Simulation summary

FePSe (P2_1/c) (+1.5% [001] uniaxial strain, lateral dimensions fixed) was studied in hybrid DFT (HSE06), where its mean nearest-neighbor separation equals 2.291 Å, its distance from phosphorus to the closest atom in its first coordination shell equals 2.291 Å and its longest P bond length in the first coordination shell equals 2.341 Å.

Within OFR2, ScAlSi2 (P-3m1) is found to have a near-Fermi-level density of states (DOS, window half-width ≈ 0.2 eV) of 0.277 states/eV per atom.

Mg4CdHgSn2Se8 (Pm) was studied in hybrid DFT (HSE06), where its theoretical VBM–CBM gap equals 1.8 eV.

ZrAuCuIn (F-43m) (with the lattice vectors of ZrRhCuIn) was studied in WC, where its near-Fermi-level density of states (DOS, window half-width ≈ 0.2 eV) equals 0.355 states/eV per atom and its mean Fermi velocity ⟨vF⟩ equals 6.347 10⁵ m/s.

Within DFT-PBEsol, Al6MoO12 (R-3) (remark: doubtful) is found to have a hole effective mass (harmonic mean over directions) of 0.993 m₀.

Within SevenNet-0 (machine-learned potential), In3Se (Imm2) (remark: doubtful: it relaxed to a cell whose proportions differ from the given one's by over 8%) is found to have a formation energy per atom of -0.2 eV per atom.

Within HSE06+D3(BJ), SnSeS (P-3m1) is found to have a theoretical smallest valence-to-conduction band gap at the same k-point of 1.803 eV.

Ca2Sc3Se6 (C2/m) was studied in v2-sregTM, where its near-Fermi-level density of states (DOS, window half-width ≈ 0.4 eV) equals 0.362 states/eV per atom.

Zr3Fe2Rh (P4/mmm) was studied in SevenNet-l3i5 (machine-learned potential), where its minimum optical phonon frequency ω_min at the Γ point (imaginary modes negative) equals 50.19 1/cm.

PdCoNiAuIn6 (Pm) (-3% biaxial strain in the (001) plane) was studied in DFT (r2SCAN), where its near-Fermi-level density of states (DOS, window half-width ≈ 0.2 eV) equals 0.346 states/eV per atom and its mean biaxial stress (tension positive) equals -5.298 GPa.

Pb3YTe4 (Cmmm) was studied in PET-OMAD-S (machine-learned potential) (remark: doubtful: it relaxed to a cell whose proportions differ from the given one's by over 8%), where its formation energy per atom equals -0.6 eV per atom.

Within hybrid DFT (HSE06), CdIn2GeP4 (I-42m) is found to have a theoretical VBM–CBM gap of 1.5 eV.